Computed values

With DD-PBE0, we obtain for a neutral Ga-site vacancy (site 2 of 4) in Al2Ga4PAs5 [Pm] (24-atom supercell) (remark: doubtful) a total spin moment ms of the cell of 0.498 μ_B and a maximum site-projected spin moment of 0.079 μ_B.